otherwise H-covered Si(001)-2×1, reaction SbH3(g) → SbH2* + H* (dissociative adsorption; SbH2 goes to the Ge atom and H to the Si atom) at the two atoms of one dimer (bare Si and bare Ge), 2.36 nm² cell by r²SCAN+rVV10 -> length of the new Sb-Ge bond in the product 2.64 Å, length of the new H-Si bond in the product 1.49 Å